According to r2SCAN, RhSi2 (space group Fm-3m) (remark: doubtful: two programs disagree under PBEsol) has an EPC constant λ of 0.925.

According to r2SCAN, cubic NbMo (space group Fd-3m) has an EPC constant λ of 0.327 and a conduction-electron mean free path at 300 K of 12.84 nm.

At the PBEsol level, cubic PtPd6Ag (space group Fm-3m) (in the PtPd6Cu lattice) shows an EPC constant λ of 0.262 and a conduction-electron mean free path at 300 K of 8.619 nm.

According to PBEsol, monoclinic TiTa (space group P21/m) (remark: doubtful) has an EPC constant λ of 1.238 and a conduction-electron mean free path at 300 K of 1.482 nm.

At the r2SCAN level, Sr2CdSi (space group Amm2) (remark: doubtful) shows an EPC constant λ of 0.303 and a conduction-electron mean free path at 300 K of 4.226 nm.

At the PBEsol level, delafossite PdCoO2 (space group R-3m) (+2.4% shear, axes [11-20] and [1-100]) shows an EPC constant λ of 0.053 and a conduction-electron mean free path at 300 K of 47.73 nm.

According to r2SCAN, orthorhombic Y2NiCu (space group Amm2) has an EPC constant λ of 0.315 and a conduction-electron mean free path at 300 K of 6.617 nm.

At the PBEsol level, orthorhombic TiIn (space group Pmma) shows an EPC constant λ of 0.361 and a conduction-electron mean free path at 300 K of 3.794 nm.